First-principles data

## GaAl5PSb4As [No. 6]
vdW-DF-C09 results
remark: doubtful: it includes the strain energy of another functional's geometry
E_mix (ref. GaAl5PAs5 and GaAl5PSb5, both Pm): 8.993 meV/atom